First-principles data

Calculations on L12 NbRu3 [Pm-3m] with M11-L yield a density of states within about 0.4 eV of the Fermi energy of 1.138 states/eV per atom.